Calculated properties

Te8Se (space group C2), temperature: 300, bands: hse06, carriers: holes, doping: 19 by strained cells' stresses (r2SCAN) => longitudinal modulus used as AMSET input 29 GPa
Pb4S7 (space group C2), temperature: 300, bands: hse06, carriers: holes, doping: 19 by strained cells' stresses (r2SCAN+rVV10) => longitudinal modulus used as AMSET input 51 GPa
BaAu2S2 (space group I41/amd), temperature: 600, bands: hse06, carriers: holes, doping: 19 by strained cells' stresses (r2SCAN+rVV10) => longitudinal modulus used as AMSET input 57 GPa
α-SnWO4, temperature: 900, bands: hse06, carriers: electrons, doping: 19 by strained cells' stresses (r2SCAN) => longitudinal modulus used as AMSET input 140 GPa
InS (space group Pnnm) by strained cells' stresses (r2SCAN) => longitudinal modulus used as AMSET input 53 GPa
MgSb2Te2Se2 (space group R-3m), temperature: 600, bands: hse06, carriers: electrons, doping: 19 by strained cells' stresses (r2SCAN+rVV10) => longitudinal modulus used as AMSET input 62 GPa
CaPb4Se5 (space group I4/mmm), temperature: 600, bands: hse06, carriers: holes, doping: 19 by strained cells' stresses (r2SCAN+rVV10) => longitudinal modulus used as AMSET input 94 GPa
PdBr2 (space group P21/c) by strained cells' stresses (r2SCAN) => longitudinal modulus used as AMSET input 21 GPa
LiInSb4 (space group Pnma), temperature: 600, bands: hse06, carriers: electrons, doping: 19 by strained cells' stresses (r2SCAN) => longitudinal modulus used as AMSET input 40 GPa
Zn2AuInTe4 (space group I-42m), temperature: 600, bands: hse06, carriers: holes, doping: 19 by strained cells' stresses (r2SCAN) => longitudinal modulus used as AMSET input 76 GPa
ScGeSbTe4 (space group Pnma), temperature: 900, bands: hse06, carriers: holes, doping: 19 by strained cells' stresses (r2SCAN) => longitudinal modulus used as AMSET input 41 GPa
Se3S (space group P3121), temperature: 600, bands: hse06, carriers: holes, doping: 19 by strained cells' stresses (r2SCAN) => longitudinal modulus used as AMSET input 22 GPa
pyrite-type ZnSe2 (space group Pa-3), temperature: 900, bands: hse06, carriers: electrons, doping: 19 by strained cells' stresses (r2SCAN) => longitudinal modulus used as AMSET input 107 GPa
Cu2BeSnTe4 (space group I-4) by strained cells' stresses (r2SCAN+rVV10) => longitudinal modulus used as AMSET input 93 GPa
GeSbTe (space group P3m1), temperature: 900, bands: hse06, carriers: electrons, doping: 19 by strained cells' stresses (r2SCAN+rVV10) => longitudinal modulus used as AMSET input 67 GPa
Se8S (space group P2/c), temperature: 600, bands: hse06, carriers: electrons, doping: 19 by strained cells' stresses (r2SCAN+rVV10) => longitudinal modulus used as AMSET input 30 GPa
Rb2PtSe2 (space group Immm), temperature: 600, bands: hse06, carriers: electrons, doping: 19 by strained cells' stresses (r2SCAN+rVV10) => longitudinal modulus used as AMSET input 58 GPa
LiYSnTe3 (space group Imm2), temperature: 600, bands: hse06, carriers: holes, doping: 19 by strained cells' stresses (r2SCAN+rVV10) => longitudinal modulus used as AMSET input 71 GPa
ordered Mg0.5Cd0.5Te2 (space group R-3), temperature: 900, bands: hse06, carriers: electrons, doping: 19 by strained cells' stresses (r2SCAN+rVV10) => longitudinal modulus used as AMSET input 74 GPa
La3AlTe6 (space group Cmc21), temperature: 900, carriers: holes, doping: 19 by r²SCAN => longitudinal modulus used as AMSET input 61 GPa
chalcopyrite AgInTe2 by strained cells' stresses (r2SCAN+rVV10) => longitudinal modulus used as AMSET input 63 GPa
SrPb4Se5 (space group P4/mmm) by strained cells' stresses (r2SCAN+rVV10) => longitudinal modulus used as AMSET input 92 GPa
Cu2BeGeS4 (space group I-42m) by strained cells' stresses (r2SCAN) => longitudinal modulus used as AMSET input 147 GPa
InGeSe (space group R-3m) by strained cells' stresses (r2SCAN+rVV10) => longitudinal modulus used as AMSET input 62 GPa